hexagonal Ag$_{19}$Eu$_{5}$B$_{6}$ in P6/mmm was studied in PBE+U, where its volume equals 18.7 Å³ per atom.
tetragonal niobium monophosphide (NbP) in I4$_{1}$md was studied in r2SCAN, where its volume equals 16.1 Å³ per atom.
Within HSE06@PBE, trigonal ordered WSe$_{0.5}$Te$_{1.5}$ in P3m1 (3 GPa) is found to have a theoretical smallest direct gap of 1.484 eV.
Within PBE+D3, Hg2STe in P-4m2 (remark: doubtful) is found to have an elastic constant C11 of 69.27 GPa, an elastic constant C12 of 30.12 GPa, an elastic constant C13 of 41.88 GPa, an elastic constant C33 of 54.56 GPa and an elastic constant C44 of -11.28 GPa.